Simulation summary

crystal & space group & case & functional & result \\
\hline
Y3Ir2Sn4 & C2/m, no. 12 & 119Sn Mössbauer spectrum & r²SCAN & ⟨δ⟩ relative to CaSnO3 or SnO2 1.77 mm/s \\
SrPd4Ga2 & P42/mnm & - & r²SCAN & volume 17.8 A^3/atom \\